PET-OMat-S (machine-learned potential) predicts that GaAl4AsSb4 (space group Imm2) (remark: without LO-TO splitting) has a highest zone-center phonon of 330 cm-1. PBEsol gives LaYAgAl (space group P4mm) (remark: without LO-TO splitting) a highest zone-center phonon of 229 cm-1. PBEsol gives ZrTi3Nb3 (space group P2_1/m) (remark: without LO-TO splitting) a highest zone-center phonon of 245 cm-1. optB88-vdW gives IrRhZnAl (space group F-43m) (remark: without LO-TO splitting) a highest zone-center phonon of 290 cm-1.